First-principles data

a-In–Ga–Zn–O with cation ratio In:Ga:Zn = 3:1:1, In atom (bonded to 6 O; 3.81 Å from the defect) at interstitial H (charge -1; as H on metal; nearest metals Zn at 1.7 Å, In at 1.8 Å, Zn at 2.8 Å, Ga at 3.1 Å and In at 3.2 Å) by LAK on r2SCAN geometries (remark: such values missed their lab check, which had only other elements; a learned potential made the glass; usually not the lowest form at this charge) → quadrupole coupling constant C_Q of ¹¹⁵In 253 MHz
non-crystalline HfF4, ligand transfer F* + In(CH3)3 → CH3* + InF(CH3)2, which hands CH3 to a top Hf atom (originally bonded to 6 F), in-plane supercell area: 1.39 nm2 by r2SCAN+rVV10 (remark: one site of one small amorphous model) → zero-point correction to the adsorption energy before reaction 0.08 eV, ZPE correction to the reaction energy (separated reactants → separated products) -0.02 eV
interstitial O near the interface of amorphous La2O3 on amorphous SiO2, 5.3 Å into the amorphous La2O3 from interface 1, bonded to 3 La + 1 O at charge +2, bonded to 4 La at charge -2 by HSE06 hybrid DFT (remark: one site in one model; this method missed its lab check; includes rebonding) → mass-weighted atomic displacement on charge capture or emission, ΔQ (+2/0) 25.5 amu^½ Å
gaseous Ta(NEt)Cl3, name: trichloro(ethylimido)tantalum by binary-encounter-Bethe (BEB) theory on G0W0 levels//ωB97X-D3(BJ) (remark: not checked against measurements) → maximum total electron-impact ionization cross section 22.4 Å², E(σ_max) for electron-impact ionization 71 eV